Simulation summary

α-TeO2 [P41212], (100) surface
functional: r2SCAN+rVV10
surface formation energy: 0.65 J m⁻²

tetragonal Co₂Pd₅GaS₂ (0 0 1) [No. 139]
functional: DFT (r2SCAN)
surface formation energy: 0.85 J m⁻²

rhombohedral Ti₃MoFe₈ (0001) [No. 160]
functional: DFT (r2SCAN)
surface formation energy: 2.63 J m⁻²

triclinic Li₅Nb₆O₁₈ (0 1 2) [No. 1]
functional: DFT (r2SCAN)
remark: may be polar
surface formation energy: 0.81 J m⁻²

trigonal Nb₄Mn₆CoSi (01-13) [No. 164], spin-paired calculation
functional: DFT-PBEsol
surface formation energy: 3.14 J m⁻²

monoclinic Fe₇Ge (1 1 1) [No. 12]
functional: r2SCAN+rVV10
surface formation energy: 2.69 J m⁻²

Ca2PN3 [Cmce], (101) surface
functional: DFT (r2SCAN)
surface formation energy: 1.07 J m⁻²

orthorhombic KCuHfS₃ (0 1 0) [No. 63]
functional: DFT (r2SCAN)
surface formation energy: 0.33 J m⁻²

BaCl2 [P63/mmc], (11-24) surface
functional: r2SCAN+rVV10
surface formation energy: 0.33 J m⁻²

triclinic LiAgSn₂F₁₀·2H₂O (1 -1 0) [No. 1]
functional: DFT (r2SCAN)
remark: perhaps lowered by a distortion
surface formation energy: 0.25 J m⁻²

Rh2S3 [R-3], (11-26) surface
functional: DFT (r2SCAN)
surface formation energy: 0.83 J m⁻²

rhombohedral FeRu (01-15) [No. 166]
functional: DFT (r2SCAN)
surface formation energy: 2.58 J m⁻²

orthorhombic Ba₂Sb₂Te₅ (1 0 0) [No. 19]
functional: DFT (r2SCAN)
surface formation energy: 0.28 J m⁻²

orthorhombic Mn₃B₂ (0 4 1) [No. 65]
functional: DFT (r2SCAN)
surface formation energy: 2.26 J m⁻²

orthorhombic NO₂ (0 0 1) [No. 62]
functional: r2SCAN+rVV10
remark: perhaps lowered by a distortion
surface formation energy: 0.18 J m⁻²

rhombohedral CuAsF₆ (01-12) [No. 148]
functional: DFT (r2SCAN)
surface formation energy: 0.15 J m⁻²